Within PBEsol, the (010) surface of C54 TiSi2 in Fddd (4.1 Å film) is found to have a near-Fermi-level density of states (DOS, window half-width ≈ 0.2 eV) of 0.739 states/eV per atom.
A (001) slab of NiAl (nickel monoaluminide) in P2_13, no. 198 (film thickness 4.6 Å) was studied in PBE, where its near-Fermi-level density of states (DOS, window half-width ≈ 0.2 eV) equals 0.574 states/eV per atom.